AlB2-type ScB2 (space group P6/mmm), at 1.5 GPa by PBEsol -> basal-plane ρλ 9.072 10⁻¹⁶ Ω m², ρ_0 × λ (∥ c) 10.92 10⁻¹⁶ Ω m²
VMoC (space group I-4m2) by PBEsol -> unit cell dimension a 4.155 Å, length of lattice vector c 8.065 Å, density ρ 7.582 g/cm^3, ⟨d_NN⟩ 1.994 Å